First-principles data

formula  space group  system  theory  theoretical minimum vertical band gap [eV]
trigonal AlCu2ScO4  P-3m1  -  HSEsol  3.629
yttrium orthoaluminate  -  thin (11-20)-oriented layer, about 8 Å thick (on the ordered crystal's own axes)  HSE06@PBE  5.662